[r2SCAN] AlIn4As5 (010) surface (Cm), film thickness 8.6 Å: E_vac − E_VBM = 5.26 eV